When thermal (plasma-free) ALD of Mo on Mo(110), Mo(CH2CHCHCH2)3 + CH3CH2OH chemistry (doses: 10 Pa for 2 s then 100 Pa for 10 s, with 5 s purges) is calculated with a mean-field microkinetic model on RPBE//rev-vdW-DF2 (worse than guessing on published processes) (remark: this model missed its lab check; the precursor already loosens a ligand as it lands; the model has no sink for the precursor's carbon, so any that stays limits growth; no growth of Mo, with solid Mo2C favoured; that may be false, as this functional puts deposition too far uphill), the net growth per cycle of molybdenum at a deposition temperature of 100 °C is 0.00 atoms/nm².

When thermal ALD, film: MoSi2, starting surface: tetragonal MoSi2(112), Si-terminated, pulse sequence: MoF5, SiH3N(CH3)2 (doses: 10 Pa for 2 s then 100 Pa for 10 s, with 5 s purges) is calculated with a mean-field microkinetic model on optB88-vdW//rev-vdW-DF2 (worse than guessing on published processes) (remark: this model missed its lab check; growth from the precursor alone may be false; saturation is unsure, as dense layers rebuild the surface; unlimited, CVD-like growth from an endless supply of gas, off the film's composition), the net growth per cycle of molybdenum at a deposition temperature of 100 °C is 150 atoms/nm² and the net growth per cycle of silicon at a deposition temperature of 100 °C is 0.00 atoms/nm².

We ran a mean-field microkinetic model on RPBE//rev-vdW-DF2 (worse than guessing on published processes) on the Mo3Si film grown by thermal ALD from sequential MoF6 and SiH3N(CH3)2 exposures, in that order, on Si-terminated Mo3Si(110) (doses: 10 Pa for 2 s then 100 Pa for 10 s, with 5 s purges) (remark: this model missed its lab check; some by-products' volatility is assumed; saturation is unsure, as dense layers rebuild the surface; self-limited growth, off the film's composition; the amount may depend on the film's assumed reach) and found that its net growth per cycle of molybdenum at a deposition temperature of 200 °C is 6.3 atoms/nm², its net growth per cycle of silicon at a deposition temperature of 200 °C is 13 atoms/nm², its net growth per cycle of molybdenum at a deposition temperature of 300 °C is 7.8 atoms/nm², its net growth per cycle of silicon at a deposition temperature of 300 °C is 16 atoms/nm², its net growth per cycle of molybdenum at a deposition temperature of 400 °C is 6.7 atoms/nm² and its net growth per cycle of silicon at a deposition temperature of 400 °C is 14 atoms/nm².